DFT results

formula  space group  system  functional  remark  result
Ca₂Ag₄Zn₃Al  C222, No. 21  Cd dopant on a Zn site (8-fold site), sublattice concentration 1/9  WC  doubtful  mean density of states in a window of roughly ±0.4 eV centred on EF 0.414 states/eV per atom
Ta₃Te₄  P6₃/m, No. 176  -  PBEsol  -  mean density of states in a window of roughly ±0.4 eV centred on EF 0.387 states/eV per atom; Voigt–Reuss–Hill shear modulus 47.41 GPa; E_VRH 116.8 GPa; C11 112.8 GPa; C12 36.21 GPa; C13 54.20 GPa
Ca₂RuRh₃Si₄  P4̄m2, No. 115  neutral interstitial Rh, 30 atoms/cell  OFR2  -  mean density of states in a window of roughly ±0.4 eV centred on EF 0.388 states/eV per atom
L12 MnPt3  Pm-3m  Ni substituting for Pt, 1 in 24  HSE06  -  mean density of states in a window of roughly ±0.4 eV centred on EF 0.462 states/eV per atom; spin polarization ratio near the Fermi energy 3.66 %; net spin magnetisation per cell 41.17 μB; largest on-site spin moment 4.346 μB
Ca2Ir4ZnGa3  P-4m2  neutral Ir-on-Zn antisite, 40-atom cell  HSE06  -  mean density of states in a window of roughly ±0.4 eV centred on EF 0.301 states/eV per atom
LaPtPdAl2  P4/nmm  neutral Al-on-Pt antisite, 30-atom cell  HSE06  -  mean density of states in a window of roughly ±0.4 eV centred on EF 0.510 states/eV per atom
Fe₁₃Ge₃  Pm3̄m, No. 221  Al dopant on a Fe site (site 2 of 4), sublattice concentration 1/26  r2SCAN  -  mean density of states in a window of roughly ±0.4 eV centred on EF 0.715 states/eV per atom; spin polarization ratio near the Fermi energy -49.21 %; net spin magnetisation per cell 61.86 μB; largest on-site spin moment 2.859 μB
Ru₃Co₂NiCu₂  C222, No. 21  Au dopant on a Co site (site 2 of 2), sublattice concentration 1/8  PBEsol  -  mean density of states in a window of roughly ±0.4 eV centred on EF 1.312 states/eV per atom; spin polarization ratio near the Fermi energy -15.00 %; net spin magnetisation per cell 10.29 μB; largest on-site spin moment 1.129 μB
Rb2NaNbOF5  I4mm  neutral Rb vacancy, 30-atom cell  WC  doubtful: the average over energy may be far from the value at the Fermi level itself, and can even change the other way  mean density of states in a window of roughly ±0.4 eV centred on EF 0.293 states/eV per atom
TiRh7  Fm-3m  neutral Ti vacancy, 32-atom cell  PBEsol  -  mean density of states in a window of roughly ±0.4 eV centred on EF 1.037 states/eV per atom
YWO₄  Cmmm, No. 65  neutral W-on-Y antisite defect, 24 atoms/cell  MS-PBEl  -  mean density of states in a window of roughly ±0.4 eV centred on EF 0.424 states/eV per atom
Cu₃Al  P3m1, No. 156  Ga dopant on an Al site (site 1 of 2), doped with 25% gallium  r²SCAN-L  doubtful: the k-mesh, or the interpolation on it, may be too coarse  mean density of states in a window of roughly ±0.4 eV centred on EF 0.297 states/eV per atom
Ru₂B₃  P6₃/mmc, No. 194  Ga dopant on a B site (3-fold site), doped with 2.38% gallium  BEEF-vdW  -  mean density of states in a window of roughly ±0.4 eV centred on EF 0.213 states/eV per atom
TiCu₂Al  P6₃/mmc, No. 194  neutral missing Cu atom, 32 atoms/cell  HSE03  -  mean density of states in a window of roughly ±0.4 eV centred on EF 0.399 states/eV per atom
Ba₂PdCuP₂  P6̄m2, No. 187  neutral missing Pd atom, 24 atoms/cell  r2SCAN  doubtful  mean density of states in a window of roughly ±0.4 eV centred on EF 0.311 states/eV per atom
SrPt2CuGa  I-4m2  Ag substituting for Cu, 1 in 5  PBEsol  -  mean density of states in a window of roughly ±0.4 eV centred on EF 0.425 states/eV per atom